* Cu2O (Pn-3m), interstitial H, net spin 0 μB at charge +1 and 1 μB at charge 0, in a metastable form at charge +1: HSE (remark: such energies were too low in their lab check) vertical emission energy if radiative (electron capture at charge +1) 1.55 eV, vertical photoionization energy (electron release from charge 0) 1.80 eV, vertical emission energy if radiative (hole capture at charge 0) 0.23 eV, vertical photoionization energy (hole release from charge +1) 0.48 eV
* SiH₃* on Si-terminated RhSi(011) (MnP prototype, b < a < c) at a preadsorbed Cl coverage of 8.8 nm⁻², 1.58 nm² cell: rev-vdW-DF2 (remark: this method missed its lab check on clean surfaces) formation energy (against SiH4(g) and H2(g)) -0.89 eV
* TiO₂ (anatase, 16 f.u.) with Ti partially replaced by 2 Y and 1 W, lowest arrangement found, stress-free, space group P1, the ideal anatase cell's axes a ≤ b: r2SCAN+rVV10 (remark: not checked against measurements; the cell is polar, so this may be a frozen ferroelectric's response; includes local shifts around the defects) ionic polarization from formal charges 6.9 μC/cm²
* N-on-O substitutional defect near the amorphous HfO₂/amorphous In₃GaZn₂O₈ heterointerface, 0.5 Å into the amorphous HfO2 from interface 1, at a site bonded to 2 Hf + 1 In + 1 Zn: TASK (remark: one site in one model; a metastable level in HSE06; not converged with the cell's size; the same calculation in HSE06 missed its lab check) transition level above valence band of amorphous In3GaZn2O8 (+2/-1) 0.40 eV
* tin dioxide (SnO₂) (#136), cleavage along the (110) plane, rutile-type structure, cut between atomic planes 0.75 Å apart, with O outermost on both sides: r²SCAN (remark: on a k-mesh that may miss the band edges) calculated band gap (at a rigid opening of 1.4 Å) 0.62 eV, calculated band gap (at a rigid opening of 1.9 Å) 0.56 eV, calculated band gap (at a rigid opening of 2.6 Å) 0.59 eV, calculated band gap (at a rigid opening of 3.6 Å) 0.63 eV
* zinc-blende indium phosphide (#216), Cr-on-In substitution, net spin 2 μB at charge +1 and 3 μB at charge 0: HSE (remark: may be a broken-symmetry spin state; such values missed their lab check) emission width at 0 K (electron capture at charge +1) 0.15 eV
* diamond (carbon), defect pair of O at a substitutional site and Be at a substitutional site, in its lowest form at each charge: DD-r2SCAN transition level above valence band (0/-1) 2.29 eV, pressure coefficient of the transition level's height above the valence band (0/-1) 9 meV/GPa, pressure coefficient of the transition level's depth below the conduction band (0/-1) -4 meV/GPa
* amorphous In-Ga-Zn-O (In:Ga:Zn = 4:1:1), O atom (bonded to 4 In; 2.76 Å from the defect) at an O vacancy holding one H (charge -1; as H on metal; the missing O was bonded to 4 In; nearest metals In at 1.6 Å, In at 2.0 Å, In at 2.3 Å, In at 2.7 Å and In at 3.8 Å): HSE06 on r2SCAN geometries (remark: such values missed their lab check; a learned potential made the glass; it may ionize in a larger cell; metals trap two of the electrons, and in HSE06 such forms are almost never as stable as charge +1) quadrupole coupling C_Q of ¹⁷O 3.24 MHz
* adsorbed CH₃CHI on Rh(111) with preadsorbed I at 5.0 atoms/nm², 1.01 nm² cell: rev-vdW-DF2 shortest bond from adsorbate C to surface Rh 2.02 Å, shortest bond from adsorbate I to surface Rh 2.63 Å, C-H bond length within the adsorbate 1.10 Å, C-C bond length within the adsorbate 1.51 Å, C-I bond length within the adsorbate 2.31 Å
* clean amorphous HfO₂, Hf atom (in Cl3Hf; bonded to 3 Cl, and to 2 O of the surface) of reacted HfCl4 (split into Cl3Hf (on Hf and O) and Cl (on Hf)), coverage 0.84 per nm²: r2SCAN ΔSCF on r2SCAN+rVV10 geometries (remark: its lab check passed, but had no case like this; one small patch, and a learned potential made the glass; other products may be lower; less sure for a transition metal in a compound) core-level Hf 4f7/2 binding-energy shift (relative to the substrate's own line) 0.56 eV, initial-state part of the Hf 4f7/2 shift (relative to the substrate's own line) 0.44 eV, final-state (screening) part of the Hf 4f7/2 shift (relative to the substrate's own line) 0.12 eV
* Ru(0001) with 0.25 ML of O in hcp hollows, (2×2), band of the Hf-N stretch of N bonded to two C, Hf and Ru (mixed with the skeletal bend at N bonded to two C, Hf and Ru; one mode per cell) at the reacting site after the step Hf(NMe2)4 → Hf(NMe2)3* + NMe2*, 1.0 nm² cell: rev-vdW-DF2 (remark: not checked against measurements; the product may have lower forms) infrared intensity (per cell, field normal to the surface) 2.0 km/mol
* additional Cl atom in a-Ti₃₅Al₁₅N₅₀, mean over cells, without zero-point energy: PBEsol on rescaled r2SCAN geometries (remark: not checked against measurements; the glass itself settled at a saddle, which makes this unsure; a cell of the glass isn't fully settled; the settled glass's own saddles weren't calculated, which makes the barrier unsure; one hop may have a higher saddle; an unconverged hop may be higher; leaves out a cell with no converged saddle; for H in metallic glasses such barriers are mostly above the measured ones; a learned potential made the glass) activation energy of permeation (per atom, from Cl2 gas) 1.77 eV
* low quartz (silica), Tc-on-Si substitution, net spin 3 μB at charge 0 and 4 μB at charge -1: HISS mass-weighted displacement ΔQ between the charge states (0/-1) 5.05 amu^½ Å, largest displacement of an atom between the charge states (0/-1) 0.45 Å
* reaction C6H6* → cyclo[CCHCHCHCHCH]* + H* on Ru/Si-terminated CsCl-type RuSi(110) precovered with 14.4 Si per nm², 0.97 nm² cell: rev-vdW-DF2 (remark: not checked against measurements; the surface itself rearranges) reaction energy (each species adsorbed separately) -0.02 eV
* initially bare Si(111), with adatoms and rest atoms (2×2), after adsorbing 0.7 HF per nm², removal of one surface atom as SiF(g), 1.53 nm² cell: RPBE//r2SCAN+rVV10 (remark: not checked against measurements; a rebuilt layer, which a real surface needn't reach; an upper bound) removal energy (at the easiest site found, with any ligands taken from the surface) 5.39 eV
* amorphous In-Zn mixed oxide with a molar In-to-Zn ratio of 1:2, O atom (bonded to 2 In and 2 Zn; 3.95 Å from the defect) at an O vacancy holding two H (charge 0; as two H on metals; the missing O was bonded to 2 In and 2 Zn; nearest metals In at 2.1 Å, Zn at 2.2 Å, Zn at 2.4 Å, In at 2.8 Å and Zn at 3.0 Å): LAK on r2SCAN geometries (remark: such values missed their lab check; a learned potential made the glass; includes a lasting rearrangement of the glass) quadrupole coupling C_Q of ¹⁷O 1.28 MHz
* bare Co(0001), ordered monolayer of the carboxylic acid C12H22O2 (R-COOH → RCOO* + ½ H2, R = undec-10-enyl), 5.44 molecules per nm², 2 per cell: rev-vdW-DF2 (remark: this kind of calculation missed its lab check; such changes were mostly too negative) change in work function on coating -1.24 eV
* reactant complex of the gas-phase ligand exchange Rh(EtCp)(chd) + AlCl3 → Rh(chd)Cl + Al(EtCp)Cl2, singlet; chd: 1,3-cyclohexadiene: PW6B95-D3(BJ)//ωB97X-D3(BJ) (remark: not checked against measurements) enthalpy at 298 K relative to the separated reactants -86.9 kJ/mol
* first transition state in the aqueous oxidation of the Si-Si bond of SiF3-SiH2BH3⁻ (a cluster model of boron-doped silicon) by H2O2, 3 further explicit waters, etchant at 1 mol/L, multistep oxidation; at this point: Si-O forms and H transfer: ωB97M-V/SMD//B3LYP-D4 Si-Si Wiberg bond order (bond to the leaving group) 0.91, intrinsic atomic orbital charge on the central Si 1.59 e, intrinsic atomic orbital charge on the leaving Si 0.26 e, Si-O Wiberg bond order (forming bond) 0.36
* luzonite-type Ga₀.₇₅Al₀.₂₅As, Pb-on-Ga substitution, an ordered alloy: DD-RSH-CAM (remark: this method missed its lab check) highest stable charge 1 e, lowest stable charge -1 e
* hydroxylated (010) surface of β-Ga₂O₃ with OH densities of 5.8 nm⁻² (terminal) and 5.8 nm⁻² (bridging), C atom (in CH3Ga; bonded to 3 H and Ga) of the adsorbed product of the step O-H* + O-GaMe2* → (O)2GaMe* + CH4 (earlier: GaMe3 binds at O-H and loses Me as CH4), coverage 0.73 per nm²: HSE06 ΔSCF on r2SCAN+rVV10 geometries (remark: not checked against measurements; the product may have lower forms) core-level C 1s binding-energy shift (relative to C bonded to 3 H and Ga in gaseous GaMe3) -1.04 eV
* Ta_5/β-Si₃N₄(0001) (bare surface): r2SCAN+rVV10 (remark: the surface is metastable, as it has a lower form; this method missed its lab check; reactions weren't searched for, so a lower one may exist) energy of a form that breaks surface bonds, relative to the lowest intact form -0.56 eV
* diamond-cubic Ge (Fd-3m), Bi on Ge's site next to S on Ge's site, at the measured lattice, charge 0, spin 1/2, about Cs symmetry, nucleus: Ge with 3 Ge at 2.44 to 2.47 Å and 1 S at 2.67 Å, with the most spin: r2SCAN on HSE06 geometries (remark: this charge is never the stable one; sensitive to the k-mesh; the isotropic part lacks core polarization) isotropic ⁷³Ge hyperfine coupling a -213 MHz, axial ⁷³Ge hyperfine coupling b (A∥ = a + 2b) -15.1 MHz
* cubic Y2O3 (Ia-3), Fe on Y's site, on the Y site with 6 O neighbours at a mean 2.28 Å, net spin 5 μB at charge 0 and 4 μB at charge -1: r2SCAN + one-dimensional multiphonon theory with HSE06 coupling (remark: such values missed their lab check badly, and real capture can be far faster) direct multiphonon capture cross-section at 300 K (electron capture at charge 0) 1.2e-16 cm²
* reaction Ti(N(CH3)2)3(Cp)* → Ti(N(CH3)2)3* + (Cp)* on Si-terminated C54-TiSi2(111) precovered with 13.2 H per nm², 1.82 nm² cell: harmonic transition-state theory on rev-vdW-DF2 (remark: this method missed its lab check on clean surfaces' barriers; the surface itself rearranges; counts from the reactant's rearranged layer; the top may be too high, as its layer is in a higher form than the reactant's; the search may have missed a lower arrangement of the layer; may include a further rebuilding of the surface; may be too fast, as any rise to the separated fragments isn't counted) log10 of the reaction probability per collision from the gas (300 °C, if the layer doesn't block it) -12.8
* a free-standing (101) film of 6 cation layers cut from anatase (I41/amd) TiO2, 2×1 cell, bare, doped with 1 Y for Ti and 1 interstitial H per 39 Å² cell, dopants in the middle layers: PBEsol on r2SCAN+rVV10 geometries (remark: not checked against measurements) solution energy (taking up bixbyite Y2O3 and H2O and giving off rutile TiO2) 0.581 eV per Y, magnitude of the change on doping in the vacuum-level step 0.12 eV
* (0001) LaF₃ surface, ligand transfer F* + HfCl4 → Cl* + HfFCl3, which hands Cl to a top La atom (originally bonded to 9 F), 1.33 nm² cell: transition-state theory on HSE06-D3(BJ)//r2SCAN+rVV10 (remark: r2SCAN+rVV10 missed its lab check on barriers; a higher saddle may lie on the way; a lower path may exist; the products lie above the transition state) log10 of the rate constant of crossing the barrier in s⁻¹ (from the adsorbed state, 150 °C) 7.1, log10 of the rate constant of crossing the barrier in s⁻¹ (from the adsorbed state, 250 °C) 8.2, log10 of the rate constant of crossing the barrier in s⁻¹ (from the adsorbed state, 350 °C) 8.9
* tantalum nitride (TaN) (#187), Be diffusing by the vacancy mechanism, on Ta's site, paired with a vacancy of Ta: RPBE on r2SCAN geometries (remark: not checked against measurements; a structure wasn't relaxed in its final electronic state) solute-vacancy binding energy (positive if they attract) 1.27 eV
* WSi₂(112) surface reaction SiHCl₃* → SiCl₃* + H* (tetragonal structure, Si-terminated slab, 14.5 at./nm² of preadsorbed Si), 1.24 nm² cell: optB88-vdW//rev-vdW-DF2 (remark: the same calculation in rev-vdW-DF2 missed its lab check on clean surfaces' barriers; the search may have missed a lower arrangement of the layer) energy of the transition state relative to the gas-phase reactant -0.06 eV, energy of the transition state less that on the clean surface, both relative to the gas -0.07 eV
* gas-phase dissociative ionization e⁻ + TaCl4(OMe) → TaCl3(OMe)⁺ + Cl + 2 e⁻: CCSD(T)//ωB97X-D3(BJ) (remark: not checked against measurements) thermochemical threshold energy at 0 K 10.30 eV
* amorphous phase of La₂O₃, reaction La-O + NH3 → La-NH2 + H-O of one molecule with one La-O bond, lowest found in a search over such bonds: rev-vdW-DF2 on r2SCAN+rVV10 geometries (remark: the same calculation in r2SCAN+rVV10 missed its lab check on reaction energies; a learned potential made the glass; the search is unsure in glasses with a metal; the attacked bond doesn't fully break) reaction energy (from the free gas and the empty glass, negative if favourable) -0.74 eV
* antipolar orthorhombic Pbca Hf₀.₅Zr₀.₅O₂ with a barium cation fraction of 3.12% and a compensating oxygen-vacancy concentration of 1.56% of O sites, clamped to the polar phase's (111) plane at 0% biaxial strain, in its own lowest orientation, one quasi-random Zr16Hf15BaO63 cell: r2SCAN+rVV10 (remark: not checked against measurements) energy relative to the polar Pca21 film -16.2 meV per formula unit